crystal	space group	method	remark	result
K₂TaSbO₆	#225	PBEsol	without LO-TO splitting	top zone-centre optical mode 868 cm-1
titanium molybdenum nitride TiMoN₂	#187	PBEsol	-	cell length a 2.839 Å; c lattice constant 5.525 Å; ρ 7.399 g/cm3; avg. NN distance r_NN 2.135 Å